At the r²SCAN+rVV10 level, the (40-1) surface plane of Br5Li2Tl (Cm, No. 8) (remark: may be polar) shows a surface energy γ of 0.18 J m⁻².

At the r2SCAN level, the (001) surface plane of Al3Ho2Si2 (C2/m, No. 12) shows a surface energy γ of 1.30 J m⁻².

According to r²SCAN+rVV10, the (114) surface plane of Er5Tl3 (I4/mcm, No. 140) has a surface energy γ of 1.32 J m⁻².

At the r2SCAN level, the (0001) surface plane of NO2Zr6 (P-31m, No. 162) shows a surface energy γ of 1.72 J m⁻².